Simulation summary

We ran r2SCAN on a CuInP2S6 monolayer (CuInP2S6-type) (biaxial strain: +1%, polarization reversal: uniform, lattice: fixed) (remark: not checked against measurements) and found that its switching barrier is 301.41 meV per 10-atom cell.